r²SCAN run on FeIr3Ni2 (Cmmm) finished: magnetization M = 0.7 μB/atom
PBEsol run on BiRb3As6Se12 (P-3) finished: calculated Eg^dir = 1.466 eV
PBEsol run on N-Nb2O5, ε_biax = +1% in the (001) plane finished: calculated Eg^dir = 1.981 eV [experiment: unstrained Nb2O5 (orthorhombic, Pbam): band gap 3.5 eV]
LDA run on BiMnAsO5 (P-1) finished: maximum spin magnetic moment on a single atom = 4.461 μB